Compound  System  Functional  Remark  Thermodynamic threshold (T = 0 K) [eV]
gas-phase ion-pair formation e⁻ + GaMe2(iBu) → GaMe(iBu)⁺ + CH3⁻ + e⁻  -  ωB97M-V//ωB97X-D3(BJ)  not checked against measurements  8.80
electron-attachment-induced cleavage of vapor-phase CBr2I2 into neutral CBrI2 and the atomic bromine anion  -  ωB97M-V//ωB97X-D3(BJ)  not checked against measurements  -1.06
gas-phase dissociative ionization e⁻ + Zr(OMe)3(SMe) → Zr(OMe)2(SMe)⁺ + OCH3 + 2 e⁻  -  PBE0-D3(BJ)//ωB97X-D3(BJ)  not checked against measurements  10.71
gas-phase ion-pair formation e⁻ + SiMe(NH2) → SiMe⁺ + NH2⁻ + e⁻  -  CCSD(T)//ωB97X-D3(BJ)  not checked against measurements  10.79
gas-phase ion-pair formation e⁻ + SiF3(NMe2) → SiF2(NMe2)⁺ + F⁻ + e⁻  -  CCSD(T)//ωB97X-D3(BJ)  not checked against measurements  10.75
gas-phase electron-impact dissociative ionization e + LaCl3(C2H4) → LaCl3⁺ + C2H4 + 2e  -  B2GP-PLYP-D3(BJ)//ωB97X-D3(BJ)  not checked against measurements  10.86
gas-phase electron-impact dissociative ionization FeCl2(CO)2 + e⁻ → CO⁺ + FeCl2(CO) + 2e⁻  -  PBE0-D3(BJ)//ωB97X-D3(BJ)  not checked against measurements  14.58
gas-phase dissociative electron attachment e⁻ + Te(NH2)(NEtMe) → Te(NEtMe) + NH2⁻  -  PBE0-D3(BJ)//ωB97X-D3(BJ)  not checked against measurements  1.59
the gas-phase dissociative electron attachment e⁻ + GaMe(NH2)2 → GaMe(NH2)⁻ + NH2  -  B2GP-PLYP-D3(BJ)//ωB97X-D3(BJ)  not checked against measurements  2.76
the gas-phase dissociative electron attachment e⁻ + C2F5Br → CF3CFBr⁻ + F  parent molecule: bromopentafluoroethane  CCSD(T)//ωB97X-D3(BJ)  not checked against measurements  2.72
gas-phase DEA reaction TiHF3 + e⁻ → TiF3⁻ + H  -  CCSD(T)//ωB97X-D3(BJ)  not checked against measurements; spin-contaminated  1.43
gas-phase dissociative electron attachment e⁻ + SnEt2Cl → SnEtCl + C2H5⁻  -  B2GP-PLYP-D3(BJ)//ωB97X-D3(BJ)  not checked against measurements  1.52